Calculated properties

Task: estimate the PET-MAD-S 1.6 (machine-learned potential) result for Zr2TiNbN4 (C2/m) (remark: without LO-TO splitting).
Answer: highest optical phonon frequency at Γ 515 1/cm

Q: What does PET-OMat-S+D3(BJ) (machine-learned potential) give for ZrSnS2Se2 (Pm) (remark: without LO-TO splitting)?
A: The highest optical phonon frequency at Γ is 313 1/cm.

Task: estimate the PET-MAD-S 1.6 (machine-learned potential) result for In2Ga2AlAs5 (R3m) (remark: without LO-TO splitting).
Answer: highest optical phonon frequency at Γ 370 1/cm

Q: What does SevenNet-l3i5 (machine-learned potential) give for GaVC2 (P3m1) (remark: without LO-TO splitting)?
A: The highest optical phonon frequency at Γ is 780 1/cm.

Q: What does PET-OMat-S (machine-learned potential) give for TaSiC2 (R3m) (remark: without LO-TO splitting)?
A: The highest optical phonon frequency at Γ is 722 1/cm.

Q: What does PBEsol give for GaAlAsSb (R3m) (remark: without LO-TO splitting)?
A: The highest optical phonon frequency at Γ is 323 1/cm.

Q: What does MACE-MPA-0 (machine-learned potential) give for LaSi2NbO8 (I-4m2) (remark: without LO-TO splitting)?
A: The highest optical phonon frequency at Γ is 986 1/cm.

Task: estimate the PET-OMAD-S+D3(BJ) (machine-learned potential) result for Bi2BrI5 (Cm) (remark: without LO-TO splitting).
Answer: highest optical phonon frequency at Γ 144 1/cm

Task: estimate the MACE-MPA-0 (machine-learned potential) result for Ga3Sc2AlN6 (P31m) (remark: without LO-TO splitting).
Answer: highest optical phonon frequency at Γ 676 1/cm

Q: What does PET-OMat-S (machine-learned potential) give for VWGe2Si2 (Cmmm) (remark: without LO-TO splitting)?
A: The highest optical phonon frequency at Γ is 375 1/cm.

Task: estimate the LDA result for Cd2AsI (P3m1) (remark: without LO-TO splitting).
Answer: highest optical phonon frequency at Γ 219 1/cm

Task: estimate the PBEsol result for CdSnSb2 (R3m) (remark: without LO-TO splitting).
Answer: highest optical phonon frequency at Γ 181 1/cm

Task: estimate the PBEsol result for ScInO3 (R3c) (remark: without LO-TO splitting).
Answer: highest optical phonon frequency at Γ 629 1/cm

Q: What does PET-OMat-S (machine-learned potential) give for Ni2GaAs (Pmn21) (remark: without LO-TO splitting)?
A: The highest optical phonon frequency at Γ is 269 1/cm.

Q: What does PET-OMat-S+D3(BJ) (machine-learned potential) give for BiSbSeTe2 (C2/m) (remark: without LO-TO splitting)?
A: The highest optical phonon frequency at Γ is 167 1/cm.

Task: estimate the MACE-MPA-0 (machine-learned potential) result for ScTaFe (Fmmm) (remark: without LO-TO splitting).
Answer: highest optical phonon frequency at Γ 226 1/cm

Q: What does PBE give for InGaAlP3 (P3m1) (remark: without LO-TO splitting)?
A: The highest optical phonon frequency at Γ is 425 1/cm.

Task: estimate the MACE-MPA-0 (machine-learned potential) result for Ti2CoCuSb2 (R3m) (remark: without LO-TO splitting).
Answer: highest optical phonon frequency at Γ 238 1/cm

Q: What does Stillinger-Weber (force field) give for HgZnSe2 (P3m1) (remark: without LO-TO splitting)?
A: The highest optical phonon frequency at Γ is 317 1/cm.

Task: estimate the PBEsol result for Cs2O6BrCl (Cm) (remark: without LO-TO splitting).
Answer: highest optical phonon frequency at Γ 914 1/cm

Q: What does EAM (force field) give for PdNiAl3 (P3m1) (remark: without LO-TO splitting)?
A: The highest optical phonon frequency at Γ is 311 1/cm.

Q: What does PBE+D3(BJ) give for TaPbPCl (P3m1) (remark: without LO-TO splitting)?
A: The highest optical phonon frequency at Γ is 442 1/cm.

Q: What does PET-OMat-S (machine-learned potential) give for ZrPtSi2 (Pmn2_1) (remark: without LO-TO splitting)?
A: The highest optical phonon frequency at Γ is 355 1/cm.

Q: What does SevenNet-0+D3(BJ) (machine-learned potential) give for In3GaSe4 (Cm) (remark: without LO-TO splitting)?
A: The highest optical phonon frequency at Γ is 251 1/cm.